Computed values

Formula; Case; Theory; Remark; Result
interstitial O2 molecule in InGaZnO4 (amorphous, low density, 4.75 g/cm³); void-adjacent site where it sits as triplet O2 in charge state 0, neither O bonded to a metal; DD-PBE0; "a learned potential made the glass; not checked against measurements, and a related check on crystals missed; one site in one model"; (0/−) defect level below the bottom of the conduction band 1.26 eV
α-quartz silica; Si-site Sb (Sb(Si)), global-minimum configuration found for each charge state; DD-r2SCAN; not checked against measurements; "lowest principal value of the force dipole tensor at defect charge q = +1, Fermi level at the top of the valence band (positive when it dilates the crystal) -2.0 eV; P2 (principal elastic dipole components ordered P1 ≤ P2 ≤ P3, positive = expansive), q = +1, EF = E_VBM 1.5 eV; most positive principal value of the elastic dipole tensor for charge state +1, Fermi level pinned at the VBM (positive for an expansive defect) 2.5 eV"